Q: What does RPBE give for Ni₂CuZn₃ intermetallic (P4/mmm, no. 123) (+2% biaxial strain in the (110) plane, other dimensions held)?
A: The N(E) within ~0.2 eV of EF is 0.437 states/eV per atom, the elastic strain energy is 8.969 meV/atom and the mean in-plane stress σ∥ (positive = tensile) is 5.497 GPa.